{"compound": "V_O defect in the interface region of Al2O3 on Al0.25Ga0.75N(0001)", "system": "0.8 Å into the amorphous Al2O3 from interface 1, the Ga face, (0001), of Al0.25Ga0.75N against Al2O3, total charge 0, reaction: the O vacancy + H2 → 2 H on its cations", "method": "RPBE + transition-state theory with a kT/h prefactor", "remark": "one path at one site in one model; an end point may not be fully relaxed; more than one step, with one saddle converged; the path dips below its end; the products have a lower arrangement; not checked against measurements", "base-10 logarithm of the reverse rate constant (s⁻¹) including zero-point energy at 125 °C": 5.1, "base-10 logarithm of the reverse rate constant (s⁻¹) including zero-point energy at 400 °C": 8.5}
{"compound": "AuMe3(PMe3) adsorbed on bare Cu(111)", "system": "undissociated, 0.67 molecules/nm²", "method": "vdW-DF2", "remark": "the same calculation in r2SCAN+rVV10 missed its lab check", "adsorption energy, defined as E(adsorbate/surface) − E(surface) − E(free adsorbate) [eV]": -0.75}